Q: What does SevenNet-0 (machine-learned potential) give for VMnAl<sub>2</sub> in P4/mmm (-3% (001) biaxial strain)?
A: The volume is 13.7 Å^3/atom.

Task: estimate the HSE result for monoclinic FeNbO<sub>4</sub> in P2/c (-2% (001) biaxial strain).
Answer: magnetization M 0.83 μB per atom

Q: What does OFR2 give for Fe3Ni in Cmmm?
A: The magnetization M is 1.98 μB per atom.

Q: What does r2SCAN+D3(BJ) give for NbMoSe<sub>4</sub> in P-3m1 (ε_[11-20] = -2%, uniaxial)?
A: The volume is 21.0 Å^3/atom.

Q: What does PET-MAD-S 1.6+D3(BJ) (machine-learned potential) give for rhombohedral Na2PdI6 (sodium palladium iodide) in No. 148?
A: The volume is 33.7 Å^3/atom.

Task: estimate the rVV10 result for ZnSnSeTe in Amm2 (remark: without LO-TO splitting).
Answer: highest-frequency Γ mode without LO–TO splitting 169 cm-1

Task: estimate the PBEsol+DMFT result for Fe<sub>3</sub>CoPtNi<sub>7</sub> in Pmmm.
Answer: largest long-lived d-shell local moment in the paramagnetic state 2.590 μB and maximum equal-time d-shell moment 2.793 μB

Q: What does r2SCAN+D3(BJ) give for C<sub>22</sub>H<sub>4</sub>F<sub>8</sub>O<sub>2</sub> in P-1 (under 2 GPa pressure)?
A: The lowest ω<sub>opt</sub>(Γ) (< 0 if imaginary) is 46.19 cm-1.

Q: What does rMS-RPBEl give for ZrPt2In5 in I4/mmm (on the lattice of ZrNi2In5)?
A: The N(E) within ~0.2 eV of E<sub>F</sub> is 0.235 states/eV per atom.

Task: estimate the GGA-PBEsol result for Hf<sub>3</sub>Mo<sub>2</sub>C<sub>3</sub>N<sub>2</sub> in I4/mmm.
Answer: lowest ω<sub>opt</sub>(Γ) (< 0 if imaginary) 36.23 cm-1

Q: What does r²SCAN give for BaTiO3 in Amm2 (remark: doubtful)?
A: The directional harmonic mean hole mass ⟨1/m<sub>h</sub>*⟩⁻¹ is 1.255 m_0.

Q: What does SevenNet-l3i5 (machine-learned potential) give for Co<sub>3</sub>Pt<sub>2</sub>Ni in P3m1 (remark: without LO-TO splitting)?
A: The highest-frequency Γ mode without LO–TO splitting is 338 cm-1.